DFT results

With r2SCAN+rVV10, we obtain for MnNi2Be intermetallic (space group P4/mmm) a density of 7.43 g cm⁻³, a cohesion energy of 4.66 eV atom⁻¹ and a total density of states (TDOS) at EF of 0.17 per eV per atom. With r²SCAN, we obtain for AsClHfO4 (space group P-1) a density of 4.94 g cm⁻³, a signed distance to the hull of all other phases (positive above) of 28 meV/atom and a cohesion energy of 5.37 eV atom⁻¹.